{"formula": "Ga4Se3S", "sg": "Cm", "case": "[010], [100] shear strain component = +1.5%", "xc": "SCAN", "direction-averaged hole mass mh (harmonic mean) [m₀]": 0.347}